DFT results

Li2PdH4 (I4/mmm), neutral Pd-on-Li antisite, 28-atom cell | hybrid DFT (HSE06) | calculated largest eigenvalue gap in the neighborhood of the Fermi level: 0.994 eV | calculated highest occupied to lowest unoccupied eigenvalue gap: 0.000 eV | net magnetic moment of the simulation cell (spin only): 1 μB | maximum local spin moment: 0.409 μB
rubidium tetrachloroplatinate (P4/mmm), point defect Au_Pt, site fraction 1/4 | DFT (r2SCAN) | cell parameter a: 7.244 Å | lattice constant c: 4.353 Å | average nearest-neighbor distance at the 4-coordinate dopant site: 2.441 Å | relative change in mean atomic volume: 0.761 %
tetragonal tungsten disilicide, point defect W_Si^{0}, -1.2% biaxial (001) strain, 27-atom supercell, W-rich conditions | PET-OMAD-S (machine-learned potential) | formation energy: 2.6 eV
VMn (Pm-3m), (110) surface plane, d_slab = 4.0 Å | LDA (VWN) (remark: doubtful: it includes the strain energy of another functional's geometry) | surface energy per unit area: 3.4 J/m²